* CF<sub>3</sub>COOH/a-SiO<sub>2</sub> (2.1 OSiMe3 nm⁻², 2.1 OH nm⁻²), coverage 0.69 per nm², reacted: C3H4O2F3 (with CH3 from the surface, on Si): rev-vdW-DF2//r2SCAN+rVV10 (remark: not checked against measurements; one small patch, and a learned potential made the glass; the surface is metastable, as it has a lower form; other products may be lower) reactive adsorption energy from the gas (negative if exothermic) -1.50 eV